We ran HSE06 on the Sn-vacancy pair (Sn_Zn–Vac_Zn) in ZnO (charge +1, spin 1/2, about C1 symmetry, nucleus: Zn with 4 O at 1.93 to 2.01 Å, 2.01 Å from the atom with the most spin) (remark: the isotropic part lacks core polarization) and found that its principal ⁶⁷Zn hyperfine value (smallest in size) is -13.0 MHz, its principal ⁶⁷Zn hyperfine value (middle in size) is -18.7 MHz and its principal ⁶⁷Zn hyperfine value (largest in size) is -19.7 MHz.
When a vacancy of Zn in InGaZnO4 (P2/m) (Ga and Zn ordered in rows, charge -1, spin 1/2, about Cs symmetry, nucleus: Zn with 4 O at 1.96 to 2.02 Å, 4.39 Å from the atom with the most spin) is calculated with HSE06 (remark: this charge is never the stable one; the isotropic part lacks core polarization), the principal ⁶⁷Zn hyperfine value (smallest in size) is -1.71 MHz, the principal ⁶⁷Zn hyperfine value (middle in size) is -2.45 MHz and the principal ⁶⁷Zn hyperfine value (largest in size) is -3.00 MHz.